{"compound": "BeZnCuGaSe4", "space_group": "I-4", "method": "PBE0", "energy of mixing from Be2CuGaSe4 and Zn2CuGaSe4 in the I-42m structure [meV/atom]": -3.224}